We ran harmonic transition-state theory on RPBE//rev-vdW-DF2 on oxygen transfer from adsorbed MoOCl₄ to the Si-terminated (101̄1) surface of hexagonal MoSi₂ to form adsorbed MoCl₄ (remark: the surface itself rearranges; it probably has a faster way to split; only an estimate, as no saddle converged; further bonds break past the saddle) and found that its log10 of the site-normalized backward rate constant in s⁻¹ at unit coverages, 300 °C is 6.7. We ran harmonic transition-state theory on rev-vdW-DF2 on the conversion of Si₃H₈* + Cl* to SiH₃SiH₂SiH₂* + HCl* on the Si termination of C49-TiSi₂(021) (cell axes a < c < b) (remark: this method missed its lab check on barriers) and found that its log10 of the site-normalized backward rate constant in s⁻¹ at unit coverages, 300 °C is 2.9. When IrCl₃(a) → IrCl₂(a) + Cl(a) on the Ir(111) facet is calculated with harmonic transition-state theory on rev-vdW-DF2 (remark: this method missed its lab check on barriers; a bond is so stretched that an adsorbate may be little more than its pieces; it probably has a faster way to split), the log10 of the site-normalized backward rate constant in s⁻¹ at unit coverages, 300 °C is 6.6. When the reaction Mo(C2H5)F5* + H* → MoF5* + C2H6* on Mo(110) is calculated with harmonic transition-state theory on r2SCAN+rVV10//rev-vdW-DF2 (remark: the same calculation in rev-vdW-DF2 missed its lab check on barriers; only an estimate, as no saddle converged; a reactant or product has no intact minimum), the log10 of the site-normalized backward rate constant in s⁻¹ at unit coverages, 300 °C is -6.0.